Computed values

crystal, symmetry, system, theory, result, lab value
Bi2ZnTe4, -, two-dimensional structure, DFT-PBE, lattice parameter a 4.347 Å; mean distance to the closest neighbouring atom 3.004 Å; distance between the outermost atomic planes 10.82 Å; shortest bond length from Bi to its first coordination sphere 3.057 Å; maximum first-shell bond length around bismuth 3.302 Å, -
GaAuSc, P63mc, "biaxial ε_∥ = -1.6%, (0001) plane", DFT-PBE, lattice parameter a 4.379 Å; lattice parameter c 6.646 Å; density 9.378 g/cm³; mean distance to the closest neighbouring atom 2.677 Å; shortest bond length from Ga to its first coordination sphere 2.551 Å; maximum first-shell bond length around gallium 2.551 Å, -
ordered Hf0.25Ti0.75N, P4/mmm, "biaxial ε_∥ = +1%, (001) plane", DFT-PBE, lattice parameter a 3.106 Å; lattice parameter c 8.623 Å; density 7.548 g/cm³; mean distance to the closest neighbouring atom 2.106 Å; shortest bond length from Hf to its first coordination sphere 2.196 Å; maximum first-shell bond length around hafnium 2.200 Å, -
Pt6GeSi2, P-62m, uniaxial strain ∥ [11-20]: -3%, DFT-PBEsol, lattice parameter a 6.619 Å; lattice parameter c 3.561 Å; density 16.30 g/cm³; mean distance to the closest neighbouring atom 2.425 Å; shortest bond length from Pt to its first coordination sphere 2.345 Å; maximum first-shell bond length around platinum 2.895 Å, -
AlB5N6, Amm2, -, PBE+D3(BJ), lattice parameter a 6.626 Å; lattice parameter b 2.589 Å; lattice parameter c 13.75 Å; density 2.324 g/cm³; mean distance to the closest neighbouring atom 1.475 Å; shortest bond length from N to its first coordination sphere 1.377 Å, -
hcp Os, -, -, DFT-PBE, lattice parameter a 2.753 Å; lattice parameter c 4.348 Å; density 22.13 g/cm³; mean distance to the closest neighbouring atom 2.693 Å; shortest bond length from Os to its first coordination sphere 2.693 Å; maximum first-shell bond length around osmium 2.753 Å, "a = 2.731, c = 4.32 Å (hcp, 293 K), density = 22.5 g/cm³ (at STP)"
Cu2Cr6CN, Fm-3m, "biaxial ε_∥ = +1.2%, (111) plane", DFT-PBEsol, lattice parameter a 7.542 Å; density 7.205 g/cm³; mean distance to the closest neighbouring atom 2.031 Å; shortest bond length from Cr to its first coordination sphere 1.877 Å; maximum first-shell bond length around chromium 1.894 Å; strain component in the direction normal to (111) -1.388 %, -
CsPt2Se3, R-3m, +0.5% biaxial strain in the (0001) plane, DFT-PBE, lattice parameter a 7.586 Å; lattice parameter c 21.74 Å; density 6.990 g/cm³; mean distance to the closest neighbouring atom 2.678 Å; shortest bond length from Pt to its first coordination sphere 2.478 Å; maximum first-shell bond length around platinum 2.556 Å, -